First-principles data

Crystal & Symmetry & Case & Functional & Remark & Result \\
\hline
amorphous gallium-zinc oxide (1:5 Ga:Zn) & - & O atom (bonded to 1 Ga and 3 Zn; 3.39 Å from the defect) at interstitial H (charge -1; as a hydroxyl; nearest metals Zn at 2.2 Å, Zn at 2.3 Å, Zn at 2.3 Å, Zn at 2.4 Å and Zn at 2.5 Å) & LAK on r2SCAN geometries & such values missed their lab check; a learned potential made the glass; it may ionize in a larger cell; metals trap two of the electrons, and in HSE06 such forms are almost never as stable as charge +1 & quadrupole coupling C_Q of ¹⁷O 1.42 MHz \\
single Ga interstitial in low-density amorphous SiO$_2$ & - & ground-state site in each structural model, averaged over models & DFT-r2SCAN & not checked against measurements; the glass is a bond-switching model; inside a band & transition level above valence band (+2/+1) -0.29 eV \\
MgZnO2 & Pmc21 & C on O's site, an ordered alloy, on the 2a site with 2 Mg + 2 Zn neighbours at a mean 1.98 Å & r2SCAN with HSE06 band edges & an unsure finite-size correction; the host's gap may be too narrow & transition level above valence band (+6/+4) 0.33 eV; transition level below conduction band (+6/+4) 3.53 eV \\
β-Si$_3$N$_4$(0001) surface with 6.0 NH$_2$/nm² and 6.0 NH/nm² & - & reaction Ga-N-H* + BCl3 → Ga-N-BCl2* + HCl (next cycle's ligand exchange; following N-H* + GaMe3 → N-GaMe2* + CH4 and then N-GaMe2* + NH3 → N-GaMe(NH2)* + CH4 and then N-GaMe(NH2)* + NH3 → N-Ga(NH2)2* + CH4; the grafted Ga is bonded to one N and one NH2 of the surface), 1.50 nm² supercell & r2SCAN+rVV10 & charges from the smooth valence density & Bader charge of the reacting H atom at the transition state 0.55 e; Bader charge of the reacting B atom at the transition state 2.11 e; Bader charge of the reacting Cl atom at the transition state -0.74 e \\